BEEF-vdW run on Hf3Ge2SiN8 [R3m] finished: computed band gap = 0.00 eV
TASK run on Sc2CuInO5 [P3m1] finished: computed band gap = 0.00 eV
HSE06 run on K2MoO4 [Fd-3m], constrained to the Ag2MoO4 lattice finished: computed band gap = 6.45 eV
PBE0 run on C20H18 [C2] finished: computed band gap = 4.56 eV
PBEsol run on Ba2CaTaO6 [C2/m], +1% biaxial strain parallel to (001), zero out-of-plane strain finished: computed band gap = 0.00 eV
SCAN0 run on Hg3MgSe2Te2 [R3m] finished: computed band gap = 0.74 eV
HSE06 run on RbKSe5 [Cm] finished: computed band gap = 1.37 eV
WC run on Ni2AuAgSn4 [P2/m] finished: computed band gap = 0.00 eV
PBEsol0 run on MgCu2GeSe4 [I-42m] finished: computed band gap = 1.76 eV
r2SCAN run on Sn4Ge2Se3Te3 [P2/m] finished: computed band gap = 0.00 eV
HSE06 run on RbCrTeO6 [P312], at 10 GPa finished: computed band gap = 2.57 eV
HSE06 run on NaGaCr2O8 [C2/m] finished: computed band gap = 3.67 eV
DD-r2SCANH run on NiB2SiO6 [R-3] finished: computed band gap = 7.48 eV
vdW-DF-C09 run on TaPCl [Cm], -2% biaxial strain in the (001) plane finished: computed band gap = 0.00 eV
LDA run on WTiO4 [I41md], +2.4% biaxial strain in the (001) plane finished: computed band gap = 0.00 eV
HSE06 run on Cu2HgGeSe3Te [Cm], +2.4% strain applied along the [010] axis (remark: doubtful) finished: computed band gap = 0.34 eV
LDA (VWN) run on ScOI [Pmmn] finished: computed band gap = 1.78 eV
mBEEF run on HfInTe2 [R-3m], constrained to the HfInSe2 lattice finished: computed band gap = 0.00 eV
HSE06+D3(BJ) run on Sc2Si4O11 [P-1], uniaxial ε_[100] = +1.6%, ε_⊥ = 0 finished: computed band gap = 6.02 eV
r2SCAN run on CoRhNi10 [I4/mmm], +2.25% shear strain between [001] and [110] finished: computed band gap = 0.00 eV
HSE06+D3(BJ) run on Hf2ZrSnS8 [P1], at 1.5 GPa finished: computed band gap = 1.28 eV
DD-RSH-CAM run on CSe2 [P42/mnm] finished: computed band gap = 4.11 eV
PBEsol+D3(BJ) run on C22H4F8O2 [P-1], at 6 GPa finished: computed band gap = 1.27 eV
HSE06 run on CaSnCd2O4 [Pm] finished: computed band gap = 0.64 eV
SCAN+rVV10 run on HfCo2Ga [P42/mmc] finished: computed band gap = 0.00 eV
DD-PBE0 run on PNO2F6 [C2/m] finished: computed band gap = 9.88 eV
r2SCAN+rVV10 run on MnCl3 [R-3] finished: computed band gap = 0.00 eV
HSE06+D3 run on C6H4F8N2O6 [P-1], at 0.5 GPa finished: computed band gap = 6.32 eV
HSE06 run on Sc4ZrS [C2/c] finished: computed band gap = 0.00 eV
rMS-RPBEl run on A15 Nb3Au, uniaxial ε_[001] = +1.5%, ε_⊥ = 0 finished: computed band gap = 0.00 eV [expt.: unstrained Nb3Au (A15, Pm-3n): band gap 0 eV (a metal, no gap)]
r2SCAN run on Li2Nb2Se3S [P3m1] finished: computed band gap = 0.74 eV
PBEsol+DMFT run on LiMnAs [P4/nmm] (remark: not the ground state) finished: computed band gap = 0.00 eV